Computed values

| Compound | Space group | Case | Method | Remark | Result |
|---|---|---|---|---|---|
| La3Y3Zn3AlTl2 | Imm2 | - | HSE06 | - | density of states within about 0.4 eV of the Fermi level 0.571 states/eV per atom |
| NiV | P2/m, no. 10 | in the unit cell of VRh | PBEsol | - | density of states within about 0.4 eV of the Fermi level 1.357 states/eV per atom; highest zone-centre vibration of the computed cell 239.4 cm⁻¹ |
| Ag$_{2}$Ge | P$\bar{1}$, no. 2 | - | HSEsol | - | density of states within about 0.4 eV of the Fermi level 0.277 states/eV per atom |
| HfN$_{6}$VW$_{4}$ | P3m1, no. 156 | in the unit cell of HfTi$_{4}$VN$_{6}$ | TPSS | - | density of states within about 0.4 eV of the Fermi level 0.510 states/eV per atom |
| AlZn$_{2}$ | Cmcm, no. 63 | - | SOGGA | - | density of states within about 0.4 eV of the Fermi level 0.299 states/eV per atom |
| InOY$_{3}$ | Pm$\bar{3}$m, no. 221 | - | TPSS | - | density of states within about 0.4 eV of the Fermi level 0.626 states/eV per atom |
| Fe$_{4}$PdPt$_{3}$ | C222, no. 21 | - | PBEsol | - | density of states within about 0.4 eV of the Fermi level 0.941 states/eV per atom; spin polarisation near the Fermi level -50.92 %; shear modulus (Hill average) 84.19 GPa; Young's modulus (Hill average) 224.4 GPa; highest zone-centre vibration of the computed cell 229.8 cm⁻¹; largest spin moment on one atom 2.906 μB |
| AlCMo$_{3}$N | P$\bar{3}$m1, no. 164 | - | SCAN+rVV10 | - | density of states within about 0.4 eV of the Fermi level 0.733 states/eV per atom |
| ordered Al$_{0.5}$In$_{0.5}$Te | Cm, no. 8 | - | vdW-DF3-opt1 | - | density of states within about 0.4 eV of the Fermi level 0.246 states/eV per atom |
| AgCu$_{3}$Pt | Cm, no. 8 | - | LDA | - | density of states within about 0.4 eV of the Fermi level 0.324 states/eV per atom |
| Au$_{3}$Hf | R$\bar{3}$m, no. 166 | - | optB88-vdW | - | density of states within about 0.4 eV of the Fermi level 0.995 states/eV per atom |
| NbNiTa | Cmmm, no. 65 | - | HSE06 | - | density of states within about 0.4 eV of the Fermi level 0.649 states/eV per atom; highest zone-centre vibration of the computed cell 246.2 cm⁻¹; energy of mixing from Ta2Ni and Nb2Ni in the Fmmm structure -1.344 meV/atom |
| BCo$_{2}$LaSi | I4mm, no. 107 | - | r2SCAN | - | density of states within about 0.4 eV of the Fermi level 0.519 states/eV per atom; highest zone-centre vibration of the computed cell 590.3 cm⁻¹ |
| Sr3Hg2Mg2P4 | P-3m1 | - | PBEsol | - | density of states within about 0.4 eV of the Fermi level 0.334 states/eV per atom; shear modulus (Hill average) 32.20 GPa; Young's modulus (Hill average) 80.49 GPa; elastic constant C11 110.3 GPa; elastic constant C12 37.34 GPa; elastic constant C13 30.10 GPa |
| Pt2Cu5Ag | I4/mmm | - | LDA | - | density of states within about 0.4 eV of the Fermi level 0.422 states/eV per atom |
| ordered Ba$_{2}$Sb$_{0.5}$As$_{0.5}$ | Cmcm, no. 63 | - | HSE06 | - | density of states within about 0.4 eV of the Fermi level 0.427 states/eV per atom; shear modulus (Hill average) 15.02 GPa; Young's modulus (Hill average) 37.50 GPa; highest zone-centre vibration of the computed cell 120.4 cm⁻¹; energy of mixing from Ba2As and Ba2Sb in the I4/mmm structure 12.39 meV/atom; Poisson's ratio (Hill average) 0.249 |
| AsBiGaIn | P3m1, no. 156 | - | PBEsol+D3(BJ) | - | density of states within about 0.4 eV of the Fermi level 0.117 states/eV per atom |
| NiSn$_{4}$ | Fmmm, no. 69 | - | SOGGA11 | - | density of states within about 0.4 eV of the Fermi level 0.501 states/eV per atom |
| MgRh$_{4}$Zn$_{3}$Zr$_{4}$ | I4mm, no. 107 | - | r2SCAN | - | density of states within about 0.4 eV of the Fermi level 0.592 states/eV per atom |
| AuLiNi$_{6}$Pt$_{4}$ | I4/mmm, no. 139 | - | vdW-DF | - | density of states within about 0.4 eV of the Fermi level 1.319 states/eV per atom; spin polarisation near the Fermi level -37.69 %; largest spin moment on one atom 0.648 μB |
| AlTi | Cmcm, no. 63 | - | r2SCAN | - | density of states within about 0.4 eV of the Fermi level 0.756 states/eV per atom; highest zone-centre vibration of the computed cell 433.8 cm⁻¹ |
| Au$_{2}$MoRu$_{2}$Ta | Amm2, no. 38 | - | N12 | - | density of states within about 0.4 eV of the Fermi level 0.692 states/eV per atom |
| Cu2AuBiSe4 | I-42m | - | r2SCAN+rVV10 | - | density of states within about 0.4 eV of the Fermi level 0.578 states/eV per atom |
| rock-salt InSb | - | - | SCAN+rVV10 | - | density of states within about 0.4 eV of the Fermi level 0.554 states/eV per atom |
| AlFe$_{2}$Zr$_{2}$ | C2/m, no. 12 | - | HISS | - | density of states within about 0.4 eV of the Fermi level 0.368 states/eV per atom |
| PdPtAs4 | P21/c | - | LDA | doubtful | density of states within about 0.4 eV of the Fermi level 0.133 states/eV per atom |
| GaPdRhZn | Cmm2, no. 35 | - | LDA | - | density of states within about 0.4 eV of the Fermi level 0.355 states/eV per atom |
| AuRu$_{2}$Y$_{3}$ | P4/mmm, no. 123 | - | LDA | - | density of states within about 0.4 eV of the Fermi level 0.538 states/eV per atom |
| AlIn$_{5}$N$_{3}$P$_{3}$ | P3m1, no. 156 | under +5.4% shear between [0001] and [1$\bar{1}$00] | r2SCAN+SOC | - | density of states within about 0.4 eV of the Fermi level 0.053 states/eV per atom; energy relative to the unstrained cell 5.729 meV/atom; shear stress 1.744 GPa |
| AgAl$_{2}$CuNi$_{4}$ | Cmmm, no. 65 | - | LDA | - | density of states within about 0.4 eV of the Fermi level 0.419 states/eV per atom; energy of mixing from Ni2CuAl and Ni2AgAl in the I4/mmm structure 9.740 meV/atom |
| NiPt$_{3}$Si$_{8}$ | Pm$\bar{3}$m, no. 221 | - | r2SCAN | - | density of states within about 0.4 eV of the Fermi level 0.279 states/eV per atom |
| GaHfPd | P$\bar{6}$m2, no. 187 | - | PBEsol | - | density of states within about 0.4 eV of the Fermi level 0.678 states/eV per atom; shear modulus (Hill average) 59.30 GPa; Young's modulus (Hill average) 156.9 GPa; elastic constant C11 275.5 GPa; elastic constant C12 136.0 GPa; elastic constant C13 106.5 GPa |